DFT results

Ti6C5 in C2/m, (110) surface, 4.4 Å film | PBEsol | E_surf 3.11 J/m2
BeCdSe2 in Pmc21, (010) surface, 20.9 Å film | SevenNet-l3i5 (machine-learned potential) | E_surf 0.34 J/m2
ordered Mg0.5Zn0.5O in P4/nmm, No. 129, (100) surface, thickness t = 9.0 Å | SevenNet-0 (machine-learned potential) | E_surf 1.79 J/m2
FrGaSSe in P-1, (100) surface, 11.1 Å film | r2SCAN | E_surf 0.37 J/m2